Calculated properties

Q: What does r²SCAN+rVV10 give for a surface N atom (bonded to 5 Ti, and to Si of the adsorbate; level with the adsorbate-free surface's top heavy atom) beside intact adsorbed SiH4 on bare TiN (100) substrate (coverage 0.86 per nm²)?
A: The shortest N-Ti bond distance is 2.15 Å, the largest bonded N–Ti distance is 2.24 Å and the nitrogen–silicon bond distance to the adsorbate is 1.75 Å.